compound & space group & theory & result \\
\hline
CsHgFe$_2$Cl$_8$ & No. 5 & r²SCAN+U+rVV10 & Fe spin moment magnitude (with SOC) 3.71 Bohr magnetons; total spin magnetization with SOC 8.99 μB per formula unit \\
Ni5Al3 & Cmmm & DFT-r2SCAN & average QTAIM charge of Ni -1.17 e; average QTAIM charge of Al 1.96 e \\
Zr$_3$MnAl$_3$Si$_2$ & No. 189 & DFT-r2SCAN & fractional change in magnetic moment per fractional change in volume 1.98; bulk modulus of elasticity 127 GPa \\
CoPt$_3$ & No. 47 & DFT-r2SCAN & unscreened intraband plasma energy 6.21 eV; minimum principal-axis bare plasma energy ħω_p,min 5.10 eV; localized surface plasmon resonance quality factor −ε$_1$/ε$_2$ at 633 nm 0.58; solar absorptance α$_s$ (opaque) 27 %; luminous transmittance of a 10 nm thick film 16 %; width of the energy range where the principal components of Re ε differ in sign 0.00 eV \\